{"formula": "HfNiPdSn", "sg": "F-43m", "xc": "AM05", "remark": "doubtful: it includes the strain energy of another functional's geometry", "E_mix (ref. HfPd₂Sn and HfNi₂Sn, both Fm3̄m) [meV atom⁻¹]": 39.04}